1. Nb3B2 (space group P4/mbm): PBEsol (remark: without LO-TO splitting) top zone-centre optical mode 657 cm^-1
2. BiSiTe3 (space group #148): PET-OMat-S+D3(BJ) (machine-learned potential) (remark: without LO-TO splitting) top zone-centre optical mode 476 cm^-1
3. Au3InSc4 (space group #166), pressure: 3 GPa: r²SCAN (remark: without LO-TO splitting) top zone-centre optical mode 230 cm^-1
4. Cs2N2S (space group #166): PET-MAD-S 1.6+D3(BJ) (machine-learned potential) (remark: without LO-TO splitting) top zone-centre optical mode 2334 cm^-1
5. antiperovskite AuCa3N: HSE06 (remark: without LO-TO splitting) top zone-centre optical mode 322 cm^-1
6. thallium(I) sulfide (space group #164): PET-OMat-S (machine-learned potential) (remark: without LO-TO splitting) top zone-centre optical mode 184 cm^-1
7. Ag2CdS2Se2Si (space group #42): PBEsol (remark: without LO-TO splitting) top zone-centre optical mode 460 cm^-1
8. CdGaSbSe (space group R3m): PBEsol (remark: without LO-TO splitting) top zone-centre optical mode 222 cm^-1